First-principles data

thallium silver vanadium oxide (TlAgV$_2$O$_6$) (C2/c, no. 15) / HSE06 / calculated least direct gap 3.61 eV / calculated band gap with spin-orbit coupling 3.54 eV / calculated least direct gap with spin-orbit coupling 3.57 eV
BiSb3Te3S3 (Cm) / HSE06 / calculated band gap 0.55 eV